FeOsP8 (space group C2)
functional: r²SCAN
volume: 14.9 Å³ per atom

SiSb (space group P4/nmm)
functional: GGA-PBEsol
volume: 21.4 Å³ per atom

LuPt2Si (space group P63/mmc)
functional: GGA-PBEsol
volume: 17.1 Å³ per atom

LaBiOSe2 (space group P4/nmm)
functional: rev-vdW-DF2
volume: 25.1 Å³ per atom

Cs2LiVCl6 (space group Fm-3m)
functional: r2SCAN+rVV10
volume: 25.3 Å³ per atom

Ag3SeBr (space group R3m)
functional: r2SCAN+rVV10
volume: 24.4 Å³ per atom

HfIn2SiTe (space group P4/nmm)
functional: r2SCAN+rVV10
volume: 23.0 Å³ per atom

Ba4AgPbP (space group P4/mmm)
functional: r²SCAN
volume: 37.6 Å³ per atom